DFT results

bare Rh(111) surface, surface Rh atom (bonded to H and 9 Rh, and to Si of the adsorbate; 0.1 Å above the adsorbate-free surface's top heavy atom; one of 3 alike) beside reacted SiH3(NEt2) (split into C4H10NSi (on Rh) and 3 × H (on Rh)), surface coverage 1.01 nm⁻² by PBEsol ΔSCF on r²SCAN+rVV10 geometries (remark: its lab check passed, but had no case like this; other products may be lower) → core-level Rh 3d5/2 binding energy (from the Fermi level, calibrated to one measured line) 306.97 eV, core-level Rh 3d5/2 binding-energy shift (relative to the substrate's own line) -0.24 eV